DFT results

Within r2SCAN+D3(BJ), Sc$_4$Ga$_5$Si$_3$ (No. 8) is found to have a formation energy of -0.48 eV/atom.
Within vdW-DF-cx, Ti$_2$Ge (No. 140) (remark: doubtful: it includes the strain energy of another functional's geometry) is found to have a formation energy of -0.60 eV/atom.
Within DFT-PBEsol, AgCuIn$_2$Se$_4$ (No. 121) is found to have a formation energy of -0.38 eV/atom.
Within DFT-r2SCAN, triclinic ruthenium tetraphosphide is found to have a formation energy of -0.53 eV/atom.
Ba$_2$AgMg (No. 38) was studied in MS-PBEl, where its formation energy equals -0.14 eV/atom.
Sr$_2$La$_4$Pd$_3$Pt$_3$ (No. 139) was studied in DFT-HSE06 (remark: doubtful: it includes the strain energy of another functional's geometry), where its formation energy equals -0.97 eV/atom.
Within DFT (LDA), Ni2ZnSb (Fm-3m) is found to have a formation energy of -0.15 eV/atom.
In$_2$Al$_4$N$_5$As (No. 8) was studied in DFT-PBEsol, where its formation energy equals -0.69 eV/atom.
Within DFT-r2SCAN, K$_2$CdCl$_4$ (No. 12) is found to have a formation energy of -1.88 eV/atom.
Within DFT-r2SCAN, CaLa$_2$Ga$_3$ (No. 123) is found to have a formation energy of -0.57 eV/atom.
Within r2SCAN+rVV10, Ti$_6$BAs$_2$ (No. 189) is found to have a formation energy of -0.92 eV/atom.
ordered Mg$_{0.75}$Cd$_{0.25}$S (No. 65) was studied in r2SCAN-L, where its formation energy equals -1.37 eV/atom.
Ti$_2$W (No. 164) was studied in RPA@r2SCAN, where its formation energy equals 0.04 eV/atom.
CoPdNi$_2$ (No. 123) was studied in RPA@PBEsol (remark: doubtful: it includes the strain energy of another functional's geometry), where its formation energy equals 0.00 eV/atom.
Zr$_2$Zn$_3$Ge (No. 25) was studied in DFT (LDA), where its formation energy equals -0.46 eV/atom.
ordered Ga$_{0.75}$Al$_{0.25}$As$_{0.25}$Sb$_{0.75}$ (No. 8) was studied in DFT (LDA), where its formation energy equals -0.20 eV/atom.